## Pm-3m YB6(110) on Fm-3m MgO(100), fit 2
r2SCAN+rVV10 with HSE06 band edges results
remark: this method failed a lab check: a barrier's change between two metals on one substrate
φ_Bn: 2.69 eV
φ_Bp: 4.00 eV

## F-43m InP(110) on Pbam Bi2Al4O9(100)
r2SCAN+rVV10 with HSE06 band edges results
valence band offset E_v(InP) − E_v(Bi2Al4O9): 1.84 eV
conduction band offset E_c(InP) − E_c(Bi2Al4O9): -0.637 eV

## LiBr(110) on top of CuAlSe2(110)
r2SCAN+rVV10 results
work of separation W_sep: 0.675 J/m2
shortest film–substrate distance: 2.44 Å
dipole-induced potential shift at the interface: -1.04 eV

## NiS2 (2L)
r2SCAN+rVV10 results
remark: this method failed a lab check: work of separation
ideal work of separation: 0.445 J/m2